HSE06+D3 run on Ca2OCl2 (No. 164) finished: unit cell dimension a = 3.697 Å, cell length c = 9.053 Å, mass density = 2.588 g/cm³, average distance from each atom to its closest neighbor = 2.572 Å, avg. distance from O to its 6 NNs = 2.514 Å
r²SCAN+D3(BJ) run on HfPt2SSe5 (P3m1), Te substituting for Se (site 5 of 5), 1 in 20 finished: unit cell dimension a = 3.704 Å, cell length c = 16.91 Å, average distance from the dopant site to its 3 nearest neighbors = 2.858 Å, ΔV_atom/V_atom = 0.781 %